Calculated properties

Q: What does r²SCAN give for monoclinic YSbS<sub>3</sub> (P2<sub>1</sub>/m, #11) (remark: doubtful)?
A: The effective mass of electrons is 0.81 m₀.

Q: What does GGA-PBEsol give for tetragonal B<sub>5</sub>N<sub>4</sub>P (I-4, #82) (remark: doubtful)?
A: The effective mass of electrons is 0.36 m₀.

Q: What does r²SCAN give for rhombohedral Hf<sub>2</sub>PbSnO<sub>6</sub> (R3m, #160)?
A: The effective mass of electrons is 0.38 m₀.

Task: estimate the GGA-PBEsol result for monoclinic Au<sub>2</sub>SrGeS<sub>2</sub>Se<sub>2</sub> (C2, #5) (remark: doubtful).
Answer: effective mass of electrons 0.30 m₀